1. Ag1 Cu2 P7 Sn1 (P21, monoclinic): hybrid DFT (HSE06) calculated E_gap 1.2 eV
2. hexagonal NiSe (P63/mmc): DFT (r2SCAN) shear modulus of elasticity 42 GPa, Young's modulus (Y) 110 GPa
3. ZnNiP2O7 (P21/c): r2SCAN+U volume 11 Å³ per atom
4. Li1 Mg1 N4 W1 Y1 (P21/c, monoclinic): DFT (r2SCAN) ion-clamped dielectric constant 5.21, min ω_opt(Γ) 52 cm-1, highest phonon frequency at Γ with the non-analytical term correction 902 cm-1, mean infrared-active phonon frequency 294 cm-1